formula; case; method; remark; position of the -1/-2 charge transition level relative to the valence-band maximum of 4H-SiC [eV]
interstitial O atom close to the interface between SiO2 and 4H-SiC(11-20); 1.1 Å into the 4H-SiC from interface 2, bonded to 2 Si at charge 0, bonded to 2 Si at charge -2; TASK; "one site in one model; its rebonding leaves an atom further out short of a bond; not converged with the cell's size; its depth differs with its charge; the same calculation in HSE06 missed its lab check"; 1.86